Calculated properties

PBEsol on HSE06 geometries gives a zinc atom occupying a silicon lattice site (Zn_Si) in 3C-SiC (3C polytype, charge +1, spin 3/2, about Td symmetry, nucleus: Si with 4 C at 1.88 to 1.89 Å, 3.46 Å from the atom with the most spin, mean of 12 alike) (remark: the isotropic part lacks core polarization) a ²⁹Si Fermi contact term of 1.44 MHz and an anisotropic ²⁹Si hyperfine constant b (A∥ = a + 2b) of -0.08 MHz.